{"compound": "shorted FeCAP made of (001)-oriented Pca21 Hf0.5Zr0.5O2 and Mo(110) electrodes", "system": "4 cation planes thick, ordered alloy, bcc Mo strained to fit the film, abrupt single-domain model, polarization counted from cubic fluorite, at the interface that the polarization points toward", "method": "r2SCAN+rVV10", "remark": "not checked against measurements; the film reconstructed here", "areal density of O(film)–Mo(electrode) contacts [per nm²]": 11.4, "d_min(O_film–Mo_electrode) [Å]": 2.11, "average O(film)–Mo(electrode) contact distance [Å]": 2.17, "areal density of Hf(film)–Mo(electrode) contacts [per nm²]": 13.9, "d_min(Hf_film–Mo_electrode) [Å]": 2.79, "average Hf(film)–Mo(electrode) contact distance [Å]": 3.28}